According to r²SCAN+rVV10, a free-standing α-Al<sub>2</sub>O<sub>3</sub>(0001) slab (corundum, R-3c) with 8 cation layers (H<sub>2</sub>O adsorbed on both surfaces at 3 per 20 Å² each, indexed to lattice parameters 4.8, 4.8 and 13.0 Å) (remark: not checked against measurements) has a surface stress σ<sub>s</sub> parallel to the 4.75 Å side of the cell (+ tensile, − compressive) of -3.20 N/m, a surface stress σ<sub>s</sub> perpendicular to the 4.75 Å cell vector (negative if compressive) of -1.68 N/m and an unsigned shear surface stress along the cell's 4.75 Å side of 0.42 N/m.